DFT results

Within DFT-PBE, dhcp Co is found to have a magnetic moment per atom of 1.62 μB/atom. When Co (fcc, Fm-3m) is measured, the saturation moment per atom is 1.7 μB (bulk phase value).
Within DFT (LDA), a neutral Zr vacancy in ZrTe2 (P-3m1) (27-atom cell) is found to have a density of states within about 0.4 eV of the Fermi energy of 0.369 states/eV per atom.